First-principles data

formula & symmetry & system & theory & remark & result \\
\hline
trigonal CaMgIn & P31m, trigonal & neutral antisite Mg on the In sublattice (next to 3 Ca and 6 Mg), 27-atom supercell, elemental reference states & HSE & doubtful: it includes the strain energy of another functional's geometry & formation energy E_f 1.0 eV \\
rhombohedral Sr2CuO2Cl & R-3m, rhombohedral & N atom occupying an O lattice site, site fraction 1/8 & r²SCAN & - & substitution energy 4.9 eV \\
rhombohedral Cd3ZnS3Te & R3m, rhombohedral & - & TASK & - & reciprocal of the direction-averaged inverse hole effective mass 0.424 m0 \\
Mg2SiO4 & P-3m1 & Re substituting for Mg (site 1 of 2), 1 in 8 & DFT-LDA & - & total magnetization of the cell 1 μ_B; largest local magnetic moment (spin contribution) 0.838 μ_B \\
orthorhombic SrPdPb3 & Fmm2, orthorhombic & - & r²SCAN & doubtful: the k-mesh, or the interpolation on it, may be too coarse & a-axis length 7.099 angstrom; unit-cell edge length b 7.133 angstrom; length of lattice vector c 11.56 angstrom \\
tetragonal MnFe2Ni3(101) slab & P4/nmm, tetragonal & 9.9 Å thick layer & r²SCAN & - & magnetic moment per atom 2.0 μB per atom \\
inverse spinel NiFe2O4 & Imma, orthorhombic & Au atom occupying a Ni lattice site, site fraction 1/4 & optB88-vdW & doubtful: the moment doesn't fit the electron count, so bands are partly filled on this k-mesh & calculated energy separation between the highest filled and lowest empty states 0.000 eV \\
Y3Se2 & R-3c & - & HSE & doubtful: it includes the strain energy of another functional's geometry & formation enthalpy -1.5 eV/atom \\
Mo3Al8 & C2/m & W substituting for Mo (11-fold site), 1 in 9 & BLYP & doubtful: it includes the strain energy of another functional's geometry & substitution energy 0.5 eV \\
CoPtSe4 & - & Ga atom occupying a Co lattice site in a sheet, site fraction 1/6 & BLYP & doubtful: it includes the strain energy of another functional's geometry & substitution energy -0.6 eV \\
BaPt2Zn4 & - & (100) film, about 8 Å thick (on the ordered crystal's own axes) & DFT-LDA & - & workfunction 3.6 eV \\
YFe4Sn6 & - & (001) surface slab, slab thickness of about 9 Å, surface indexed in the ordered cell & DFT-LDA & - & workfunction 4.7 eV \\
hexagonal HfNi3Ge2 & P63/mmc, hexagonal & - & GGA-PBEsol & - & D(E) averaged from about 0.4 eV below to about 0.4 eV above EF 0.579 states/eV per atom; Hill-averaged shear modulus GH 70.81 GPa; Young's modulus (Voigt–Reuss–Hill average) 188.4 GPa; C11 300.2 GPa; C12 160.2 GPa; C13 121.5 GPa \\
Mg3Ge2 & P43212 & - & TM & - & D(E) averaged from about 0.4 eV below to about 0.4 eV above EF 0.323 states/eV per atom \\
trigonal SnTe2 & P-3m1, trigonal & neutral antisite Sn on the Te sublattice, supercell of 27 atoms, under tellurium-rich conditions & DFT-LDA & - & formation energy E_f 0.9 eV \\
rhombohedral Co3Pt3Cu & R3m, rhombohedral & - & TM & doubtful: it includes the strain energy of another functional's geometry & formation enthalpy 0.1 eV/atom \\
tetragonal Sr2Ir2GaSi & P4mm, tetragonal & - & v2-sregTM & - & D(E) averaged from about 0.4 eV below to about 0.4 eV above EF 0.483 states/eV per atom \\
Ag4CuIn & P4/mmm & - & MACE-MPA-0 (machine-learned potential) & - & bulk modulus B0 73 GPa \\
monoclinic Sc3RhZn8 & Cm, monoclinic & neutral vacancy on the Sc sublattice (next to 1 Rh, 3 Sc and 12 Zn), 36-atom supercell, elemental reference states & HSE & doubtful: it includes the strain energy of another functional's geometry & formation energy E_f 2.1 eV \\
trigonal Na6OTe2 & P-3m1, trigonal & neutral O interstitial, 27-site supercell & HSE & - & calculated largest energy gap near the Fermi level 2.480 eV; calculated energy separation between the highest filled and lowest empty states 2.480 eV \\
TaAu2Cu & P4/mmm & neutral Au-on-Ta antisite, 32-atom cell & r²SCAN & - & average displacement of first-nearest-neighbor atoms away from the defect site 0.021 angstrom; largest displacement of a host atom 0.038 angstrom \\
D022 TaPd3 & I4/mmm & Ir substituting for Ta, 1 in 9 & GGA-PBEsol & - & substitution energy 2.3 eV \\
cubic IrRhZnSn(110) slab & F-43m, cubic & 6.6 Å thick layer & r2SCAN+SOC & - & workfunction 4.8 eV \\
hexagonal CsRbLa2O4 & P-6m2, hexagonal & Hf atom occupying a La lattice site, site fraction 1/8 & r²SCAN & - & a-axis length 3.690 angstrom; length of lattice vector c 13.48 angstrom; mean dopant-site bond length (CN = 6) 2.169 angstrom; per-atom volume change ΔV/V0 -2.836 % \\
tetragonal Ti5Se4 & I4/m, tetragonal & - & GGA-PBEsol & - & volume 18 Å^3/atom \\
tetragonal MnSi2(001) slab & I4/mmm, tetragonal & 14.6 Å thick layer & HSE & doubtful & workfunction 4.6 eV \\
monoclinic Ta2Re2W3 & Cm, monoclinic & - & HISS+SOC & - & calculated band gap 0.0 eV \\
Ca3InN3 & P63/m & neutral In vacancy, 28-atom cell & r2SCAN+D4 & - & total magnetization of the cell 3 μ_B; largest local magnetic moment (spin contribution) 0.782 μ_B \\
Ti4Co & I4/m & - & r²SCAN & - & volume 15 Å^3/atom \\
orthorhombic Bi2O3(010) slab & Pbcn, orthorhombic & 5.2 Å thick layer & DFT-LDA & - & CBM depth below vacuum 2.5 eV \\
tetragonal KNbO3 & - & - & HSE & - & calculated largest energy gap near the Fermi level 2.996 eV; calculated energy separation between the highest filled and lowest empty states 2.996 eV \\
tetragonal VPd3Au12 & P4/mmm, tetragonal & neutral antisite Pd on the Au sublattice (site 2 of 5), 32-site supercell & r2SCAN+D3(BJ) & doubtful: the average over energy may be far from the value at the Fermi level itself, and can even change the other way & D(E) averaged from about 0.4 eV below to about 0.4 eV above EF 0.455 states/eV per atom \\